Computed values

1. single Co adatom on Ni-substituted Mo(110) (Ni in 1/4 of the top layer): RPBE (remark: the same calculation in r2SCAN+rVV10 missed its lab check on metal adatoms; the added element's arrangement is assumed) ΔE_ads from the free atom (negative = exothermic) -3.917 eV
2. a single Mo adatom on Co(0001) with a quarter monolayer of C: r²SCAN+rVV10 (remark: this method missed its lab check on metal adatoms; a lower site may have been missed; the adatom is metastable, as it's lower once it enters or rearranges the surface; the added element's arrangement is assumed) ΔE_ads from the free atom (negative = exothermic) -6.101 eV
3. single W adatom on the W_0.75Pb_0.25 surface alloy on W(110) (alloyed in the top layer only): r²SCAN+rVV10 (remark: this method missed its lab check on metal adatoms; the adatom is metastable, as it's lower once it enters or rearranges the surface; the added element's arrangement is assumed) ΔE_ads from the free atom (negative = exothermic) -5.858 eV
4. isolated Ir adatom on Ir(111) with 0.25 ML Cl: RPBE (remark: the same calculation in r2SCAN+rVV10 missed its lab check on metal adatoms; the adatom is metastable, as it's lower once it enters or rearranges the surface; the added element's arrangement is assumed) ΔE_ads from the free atom (negative = exothermic) -4.833 eV
5. rhodium adatom on tantalum (100): RPBE (remark: the same calculation in r2SCAN+rVV10 missed its lab check on metal adatoms) ΔE_ads from the free atom (negative = exothermic) -6.657 eV
6. isolated Mo adatom on Cu(100) covered with 0.25 ML of C: DFT (PBEsol) (remark: the same calculation in r2SCAN+rVV10 missed its lab check on metal adatoms; the adatom is metastable, as it's lower once it enters or rearranges the surface; the added element's arrangement is assumed) ΔE_ads from the free atom (negative = exothermic) -4.403 eV
7. single Pt adatom on a pseudomorphic Pt bilayer on the Ru(0001) surface: RPBE (remark: the same calculation in r2SCAN+rVV10 missed its lab check on metal adatoms; the added element's arrangement is assumed) ΔE_ads from the free atom (negative = exothermic) -3.665 eV
8. a single S adatom on Pt(111): r²SCAN+rVV10 (remark: not checked against measurements; the program warned about an electronic state) ΔE_ads from the free atom (negative = exothermic) -5.405 eV
9. one carbon atom adsorbed on the bare (001) face of β-phase Mo2N: rev-vdW-DF2 (remark: not checked against measurements) ΔE_ads from the free atom (negative = exothermic) -8.139 eV
10. isolated Cu adatom on Rh(111) covered with 0.25 ML of N: RPBE (remark: the same calculation in r2SCAN+rVV10 missed its lab check on metal adatoms; the added element's arrangement is assumed) ΔE_ads from the free atom (negative = exothermic) -2.329 eV